1. pyrite-type PdAs₂: PET-OMAD-S (machine-learned potential) (remark: without LO-TO splitting) ω_max(Γ) 258 cm⁻¹
2. 2H-AgAlO₂: r2SCAN0 calculated band gap 4.01 eV [observed: AgAlO2 (β, cristobalite type): band gap 2.83 eV]